PBE+U predicts that CdGeFe2O5 (P21/m) has a net moment of 0.00 μB per atom.
PBE+D3(BJ) predicts that TaVS₄ (tantalum vanadium sulfide) (P6̄m2) has a net moment of 0.16 μB per atom.
RPBE gives FePt₃ intermetallic (P4/mmm) (under 6 GPa pressure) a net moment of 0.00 μB per atom. As measured, FePt3 (disordered fcc, Fm-3m) at ambient pressure has a saturation moment per atom of 1 μB (disordered by cold working, low temperature).
DFT (PBE) predicts that SmLaSb2Te2 (P4mm) has a net moment of 0.87 μB per atom.
AM05 gives KCoO4 (I41/a) (on the lattice of KRuO4) a net moment of 0.33 μB per atom.
DFT (PBE) gives VFeNiSi (vanadium iron nickel silicide) (I4̄m2) (under 16 GPa pressure) a net moment of 0.00 μB per atom.
PBE+U predicts that Co2SiO4 (P21/c) has a net moment of 0.00 μB per atom.
TPSS gives Fe₂CoPd intermetallic (Cmmm) a net moment of 1.85 μB per atom.